Task: estimate the HSE06 on r²SCAN geometries result for an In atom (bonded to 5 O; 3.79 Å from the defect) at interstitial H (charge -1; as H on metal; nearest metals In at 1.9 Å, In at 2.0 Å, In at 2.9 Å, In at 3.1 Å and In at 3.3 Å) in In-Zn-O in the amorphous phase (In:Zn at. ratio 5:1) (remark: such values missed their lab check, which had only other elements; a learned potential made the glass; usually not the lowest form at this charge; includes a lasting rearrangement of the glass).
Answer: QCC C_Q for In-115 236 MHz

Q: What does DFT-r2SCAN give for an In atom (bonded to 6 O; 3.33 Å from the defect) at interstitial H (charge -1; as H on metal; nearest metals Ga at 1.6 Å, In at 2.8 Å, In at 3.1 Å, In at 3.3 Å and Ga at 3.3 Å) in amorphous phase of In-Ga-Zn-O with 4:1:1 cation stoichiometry (remark: such values missed their lab check, which had only other elements; a learned potential made the glass; usually not the lowest form at this charge)?
A: The QCC C_Q for In-115 is 205 MHz and the asymmetry parameter η of the electric field gradient tensor is 0.53.

Task: estimate the DFT-r2SCAN result for an In atom (bonded to 5 O; 3.69 Å from the defect) at an O vacancy holding two H (charge 0; as two H on metals; the missing O was bonded to 4 In; nearest metals In at 1.9 Å, In at 2.1 Å, In at 2.4 Å, In at 2.6 Å and In at 3.4 Å) in In-Zn-O in the amorphous phase (In:Zn at. ratio 2:1) (remark: such values missed their lab check, which had only other elements; a learned potential made the glass).
Answer: QCC C_Q for In-115 -194 MHz and asymmetry parameter η of the electric field gradient tensor 0.28

Q: What does HSE06 on r²SCAN geometries give for an In atom (bonded to 5 O; to 7 O without the defect; 2.70 Å from the defect) at an O vacancy (charge +2; the missing O was bonded to 1 In and 2 Ga; nearest metals Ga at 2.6 Å, In at 2.7 Å, In at 2.9 Å, Ga at 2.9 Å and Ga at 3.5 Å) in In-Ga-O in the amorphous phase (In:Ga at. ratio 2:1) (remark: such values missed their lab check, which had only other elements; a learned potential made the glass; includes a lasting rearrangement of the glass)?
A: The QCC C_Q for In-115 is 267 MHz.

Task: estimate the HSE06 on r²SCAN geometries result for an In atom (bonded to 5 O; 3.88 Å from the defect) at interstitial H (charge -1; as H on metal; nearest metals Zn at 1.8 Å, In at 1.9 Å, Ga at 2.6 Å, Ga at 3.0 Å and In at 3.0 Å) in amorphous In-Ga-Zn oxide (In:Ga:Zn = 3:2:1) (remark: such values missed their lab check, which had only other elements; a learned potential made the glass; usually not the lowest form at this charge).
Answer: QCC C_Q for In-115 -140 MHz

Q: What does LAK on r²SCAN geometries give for an In atom (bonded to 5 O; 3.31 Å from the defect) at interstitial H (charge +1; as a hydroxyl; nearest metals In at 2.3 Å, In at 2.6 Å, In at 2.7 Å, In at 2.9 Å and In at 3.3 Å) in amorphous phase of In-Ga-Zn-O with 3:1:1 cation stoichiometry (remark: such values missed their lab check, which had only other elements; a learned potential made the glass; includes a lasting rearrangement of the glass)?
A: The QCC C_Q for In-115 is 324 MHz.

Task: estimate the LAK on r²SCAN geometries result for an In atom (bonded to 6 O; 3.44 Å from the defect) at an O vacancy holding two H (charge 0; as two H on metals; the missing O was bonded to 4 In; nearest metals In at 2.1 Å, In at 2.2 Å, In at 2.4 Å, In at 2.9 Å and In at 3.9 Å) in amorphous In2O3 (remark: such values missed their lab check, which had only other elements; a learned potential made the glass).
Answer: QCC C_Q for In-115 104 MHz

Task: estimate the DFT-r2SCAN result for an In atom (with a share of the trapped electrons; neighbours O at 2.14, 2.20, 2.22 and 2.35 Å; nearest metal In at 2.92 Å; 1.78 Å from the defect) at an O vacancy with one H 2.1 Å away (charge -1; as H on metal; the missing O was bonded to 3 In and 1 Zn; the metals nearest to the vacant site are In at 1.6 Å, In at 1.8 Å, Zn at 2.4 Å, In at 2.8 Å and In at 3.5 Å) in amorphous phase of In-Ga-Zn-O with 10:1:1 cation stoichiometry (remark: such values missed their lab check, which had only other elements; a learned potential made the glass; it may ionize in a larger cell; metals trap two of the electrons, and in HSE06 such forms are almost never as stable as charge +1).
Answer: QCC C_Q for In-115 -214 MHz and asymmetry parameter η of the electric field gradient tensor 0.43